crystal, case, functional, remark, quadrupole coupling C_Q of ¹¹⁵In [MHz], field-gradient asymmetry η
amorphous InGaZnO4 generated with a cooling rate of 3 K/ps, "In atom (bonded to 6 O at 2.13 to 2.33 Å), defect-free quenched configuration #8", r2SCAN meta-GGA, "such values missed their lab check, which had only other elements; a learned potential made the glass", -145, 0.58